[r²SCAN] InGaZnO4 in a low-density amorphous state at 5.24 g/cm³, O atom (neighbours Ga at 2.00 Å (which has 4 O), Ga at 2.01 Å (5 O), In at 2.18 Å (4 O), In at 2.24 Å (4 O); 3.16 Å from the defect) at an O vacancy (charge +1; the missing O was bonded to 2 In and 2 Zn; nearest metals In at 2.2 Å, Zn at 2.4 Å, In at 2.5 Å, Zn at 2.6 Å and Ga at 3.7 Å) (remark: a learned potential made the glass; this form is never the stable one in HSE06): site-projected s spin magnetisation (PAW sphere) = 0.015 electrons, p-projected spin density integrated over the atomic PAW sphere = 0.109 electrons